First-principles data

WRh₃ (P6₃/mmc, no. 194), (101̄1) slab, 15.9 Å slab
functional: PBEsol
surface energy γ: 3.27 J m⁻²

IrCu (C2/m, no. 12), (010) slab, 8.0 Å slab
functional: HSE03
remark: doubtful: it includes the strain energy of another functional's geometry
surface energy γ: 2.02 J m⁻²

W₃Mo₂ (R3̄m, no. 166), (0001) slab, 9.1 Å slab
functional: MS-PBEl
remark: doubtful: it includes the strain energy of another functional's geometry
surface energy γ: 3.71 J m⁻²

Pt₃Zn₂ (P4/mmm, no. 123), (110) slab, 7.9 Å slab
functional: BEEF-vdW
remark: doubtful: it includes the strain energy of another functional's geometry
surface energy γ: 1.53 J m⁻²

MgYPdAg (F4̄3m, no. 216), (110) slab, 16.8 Å slab
functional: MACE-MPA-0 (machine-learned potential)
surface energy γ: 0.80 J m⁻²

VAgAl₂ (P4/mmm, no. 123), (110) slab, 7.8 Å slab
functional: r2SCAN
surface energy γ: 1.59 J m⁻²

TaAgS₂ (P6₃/mmc, no. 194), (101̄0) slab, 8.5 Å slab
functional: r2SCAN
surface energy γ: 1.05 J m⁻²

Ag₃Cu (P4/nmm, no. 129), (100) slab, 8.5 Å slab
functional: vdW-DF-C09
remark: doubtful: it includes the strain energy of another functional's geometry
surface energy γ: 1.66 J m⁻²

Ga₅AlN₃As₃ (P31m, no. 157), (101̄0) slab, 16.0 Å slab
functional: r2SCAN+SOC
remark: doubtful: it includes the strain energy of another functional's geometry
surface energy γ: -0.26 J m⁻²

CaMg₅Sn₆ (C2/m, no. 12), (010) slab, 14.3 Å slab
functional: HSE06
remark: doubtful: it includes the strain energy of another functional's geometry
surface energy γ: 0.52 J m⁻²

orthorhombic Cu₂CdGeSe₄, (010) slab, 13.7 Å slab
functional: PBEsol
surface energy γ: 0.47 J m⁻²

Ta2W9Mo (P-3m1), (10-10) surface, 7.8 Å film
functional: HSE06
remark: doubtful: it includes the strain energy of another functional's geometry
surface energy γ: 3.92 J m⁻²

YTi2Al4 (I4/mmm), (100) surface, 10.3 Å film
functional: rMS-RPBEl
remark: doubtful: it includes the strain energy of another functional's geometry
surface energy γ: 1.70 J m⁻²

YAuCuSi₂ (I4̄m2, no. 119), (100) slab, 6.1 Å slab
functional: HSEsol
remark: doubtful: it includes the strain energy of another functional's geometry
surface energy γ: 1.70 J m⁻²

PtFeO₂ (R3̄m, no. 166), (112̄0) slab, 4.2 Å slab
functional: PBEsol
remark: doubtful
surface energy γ: 1.48 J m⁻²

KIO₂F₂ (Pca2₁, no. 29), (100) slab, 12.4 Å slab
functional: PBEsol
surface energy γ: 0.23 J m⁻²

MgZrIrAl (F4̄3m, no. 216), (110) slab, 4.5 Å slab
functional: LDA
remark: doubtful: it includes the strain energy of another functional's geometry
surface energy γ: 1.57 J m⁻²

IrZnGa (P6̄2m, no. 189), (101̄0) slab, 20.5 Å slab
functional: PBEsol
surface energy γ: 1.59 J m⁻²

FeAl₆Ge₂ (P6̄2m, no. 189), (101̄0) slab, 17.5 Å slab
functional: r2SCAN+rVV10
surface energy γ: 0.88 J m⁻²

NaFeP (P4/nmm, no. 129), (101) slab, 9.8 Å slab
functional: PET-OMat-S (machine-learned potential)
surface energy γ: 1.04 J m⁻²

SrZrO₃ (C2/c, no. 15), (001) slab, 5.5 Å slab
functional: r2SCAN
surface energy γ: 0.94 J m⁻²

RbLuO₂ (P6₃/mmc, no. 194), (112̄0) slab, 8.5 Å slab
functional: r2SCAN+D3(BJ)
surface energy γ: 1.24 J m⁻²

Ag₂Sn₃Se₈ (C2/m, no. 12), (100) slab, 12.5 Å slab
functional: HSE06
remark: doubtful: it includes the strain energy of another functional's geometry
surface energy γ: -0.06 J m⁻²

half-Heusler TiRhSb (F-43m), (110) surface, 4.3 Å film
functional: LDA
remark: doubtful: it includes the strain energy of another functional's geometry
surface energy γ: 1.78 J m⁻²